- AcZnIn (space group P6_3mc), pair: In Zn: PET-MAD, in a cluster expansion on structures that the potential relaxed and DFT didn't (remark: from a poor fit and not scaled to DFT) share of antisites at 1000 K by a learned potential's cluster expansion, scaled to DFT 50 %, ordering energy by a learned potential's cluster expansion, scaled to DFT 12 meV per atom
- MgZrSb (space group P4/nmm), pair: Mg Zr: PET-MAD scaled to r2SCAN, in a cluster expansion on structures that the potential relaxed and DFT didn't share of antisites at 1000 K by a learned potential's cluster expansion, scaled to DFT 0.0 %, ordering energy by a learned potential's cluster expansion, scaled to DFT 160 meV per atom